Computed values

formula; space group; case; method; remark; substitution energy E_sub [eV]
SrB2MnO6; R-3, No. 148; sulfur atom occupying an oxygen lattice site, 1 in 24; HSE06; -; 3.8
Mo3S4; R-3, No. 148; chromium atom occupying a molybdenum lattice site, 1 in 12; r2SCAN-L; doubtful: it includes the strain energy of another functional's geometry; 0.3
Y5Ge2O12; C2/m, No. 12; selenium atom occupying an oxygen lattice site (site 3 of 4), 1 in 24; r2SCAN; -; 2.3
Ta2TiSiC4; P3m1; W substituting for Ta (site 1 of 2), 1 in 8; r2SCAN+SOC; -; 1.4
Mn6FeCo; P4/mmm, No. 123; zinc atom occupying a cobalt lattice site, 1 in 4; PBEsol; doubtful; 0.5
CsCl-type RhIn; Pm-3m; Cd substituting for In, 1 in 16; HSE06; doubtful: it includes the strain energy of another functional's geometry; 0.2
FeSi-type CoSi; -; manganese atom occupying a silicon lattice site, 1 in 16; r2SCAN; -; 1.1
InTe; Fm-3m; S substituting for Te, 1 in 16; PBEsol; doubtful; -0.1
La3Ru2Sn7; P2/m; As substituting for Sn (site 2 of 4), 1 in 14; r2SCAN; -; -0.5
A15 Cr3Rh; Pm-3n; Cu substituting for Rh, 1 in 8; PET-OMat-S (machine-learned potential); -; 0.8
AlB2; P-3m1, No. 164; niobium atom occupying an aluminum lattice site, 1 in 18; SevenNet-l3i5 (machine-learned potential); -; -1.3
Ti2AgAl3; P3m1, No. 156; hafnium atom occupying a titanium lattice site (site 2 of 2), 1 in 8; r2SCAN; -; 0.2
CsRbCd2Sb2; P4mm, No. 99; tellurium atom occupying an antimony lattice site (site 1 of 2), 1 in 8; TM; doubtful: it includes the strain energy of another functional's geometry; -0.6
Ni2InO4; I41/amd; H substituting for O, 1 in 16; HSE06; doubtful: it includes the strain energy of another functional's geometry; 1.4
Sn4Ge3Si3; Cm, No. 8; bismuth atom occupying a germanium lattice site (site 1 of 3), 1 in 9; HSE06; doubtful: it includes the strain energy of another functional's geometry; 0.8
Ni3Al2; Fdd2, No. 43; platinum atom occupying a nickel lattice site (site 1 of 2), 1 in 18; BEEF-vdW; doubtful: it includes the strain energy of another functional's geometry; -0.5
chalcopyrite CuBS2; -; selenium atom occupying a boron lattice site, 1 in 10; SevenNet-l3i5+D3(BJ) (machine-learned potential); doubtful; 2.6
La2Rh4AgSn3; C222, No. 21; lead atom occupying a tin lattice site (8-fold site), 1 in 9; r2SCAN-L; doubtful: it includes the strain energy of another functional's geometry; 0.6
Sr3GeO5; I4/mcm, No. 140; tin atom occupying a germanium lattice site, 1 in 4; r2SCAN; -; 2.3
α-CdP2; -; nickel atom occupying a phosphorus lattice site (site 2 of 2), 1 in 16; r2SCAN+rVV10; -; 2.0
VCr2Mn; I4/mmm, No. 139; cobalt atom occupying a manganese lattice site, 1 in 8; r2SCAN+rVV10; doubtful: the cells may be in different spin or electronic states, so their differences needn't come from the stated change; -5.2
tetragonal YSi2; -; hafnium atom occupying an yttrium lattice site, 1 in 10; MS1; -; 1.5
SiO2; P6322; Be substituting for Si, 1 in 12; PBEsol; doubtful: the cell's symmetry or starting geometry may have kept it from a lower structure; 6.3
hexagonal InN; -; bismuth atom occupying an indium lattice site, 1 in 18; PET-OMat-S (machine-learned potential); -; 1.9
Hf5S3Se5Te2; P3m1, No. 156; phosphorus atom occupying a selenium lattice site (site 2 of 5), 1 in 15; r2SCAN+SOC; doubtful: it includes the strain energy of another functional's geometry; 1.4
CoPt2Ni2; I4mm, No. 107; gold atom occupying a platinum lattice site (next to 4 Co, 4 Ni and 4 Pt), 1 in 10; MACE-MPA-0 (machine-learned potential); -; 0.7
Sc3NiGa2Al3; P31m; Hg substituting for Ga, 1 in 6; BLYP; doubtful: it includes the strain energy of another functional's geometry; 0.3
monoclinic WO3; P21/c, No. 14; lead atom occupying a tungsten lattice site (site 2 of 2), 1 in 8; HSE06; doubtful: it includes the strain energy of another functional's geometry; 11.2
Ru4Ir; R-3m, No. 166; copper atom occupying an iridium lattice site, 1 in 7; HSE06; doubtful: it includes the strain energy of another functional's geometry; 0.9
Au4InSn5; C2/m, No. 12; silver atom occupying a gold lattice site (next to 2 In and 4 Sn), 1 in 20; r2SCAN; -; 0.6
fluorite-type PtSn2; -; yttrium atom occupying a platinum lattice site, 1 in 8; MACE-MPA-0 (machine-learned potential); -; 1.8
AgBiSBr2; Cmcm, No. 63; arsenic atom occupying a sulfur lattice site, 1 in 6; PET-OMAD-S (machine-learned potential); doubtful: it includes the strain energy of another functional's geometry; 1.2